DFT results

crystal & case & functional & energy of the slab's highest occupied state with respect to vacuum after reaction and desorption of any gaseous byproduct [eV] & slab LUMO energy relative to vacuum after the reaction step (any gaseous product removed) [eV] & outward dipole of the supercell after the reaction and removal of any gaseous by-product, minus that of the pre-reaction surface [e Å] \\
\hline
α-cristobalite SiO2(101) with 4.9 single silanols per nm² & reaction O-W(NtBu)2(NMe2)* + H → O-W(NtBu)2* + HNMe2 (ligand's removal by a hydrogen atom; following O-H* + W(NtBu)2(NMe2)2 → O-W(NtBu)2(NMe2)* + HNMe2; the grafted W is bonded to one O of the surface), 1.63 nm² cell & r²SCAN+rVV10 & -5.45 & -2.90 & -0.23 \\